Simulation summary

At the r2SCAN meta-GGA level, an O atom (bonded to 1 In, 1 Ga and 1 Zn at 1.88 to 2.15 Å) in amorphous In-Ga-Zn-O (In:Ga:Zn = 1:1:2) (melt-quench model no. 3, without defects) (remark: such values missed their lab check; a learned potential made the glass) shows a quadrupole coupling C_Q of ¹⁷O of 3.90 MHz and a field-gradient asymmetry η of 0.05.